wurtzite GeC (P63mc)
functional: r2SCAN meta-GGA
B0: 189 GPa

RbKBa2P2 (P-4m2), SL with (m, n) = (1, 1)
functional: DFT (PBEsol)
B0: 26 GPa